DFT results

| Compound | Space group | Case | Theory | Result |
|---|---|---|---|---|
| BeZn5S4Te2 | P3m1 | - | DFT-PBEsol | calculated band gap Eg 0.31 eV |
| C10H10Cl2HgN6O2 | P-1, #2 | at 4.5 GPa | PET-OMAD-S+D3(BJ) (machine-learned potential) | softest optical mode frequency at q = 0 (negative if unstable) 24.26 1/cm |
| LiCa2AgCl6 | R3, #146 | at 1.5 GPa | HSEsol | calculated minimum direct band gap 5.197 eV; median of the optical transition energies 10.69 eV |
| Hf5ZrC2 | C2, #5 | - | DFT-PBEsol | volume 17.7 A^3/atom |